Computed values

4H-germanium, -1.6% strain applied along the [11-20] axis by HSE => mean transverse strain 0.277 %
trigonal Pt2Se3Te [P3m1, no. 156], -1% strain applied along the [1-100] axis by r2SCAN+D3(BJ) => mean transverse strain 0.548 %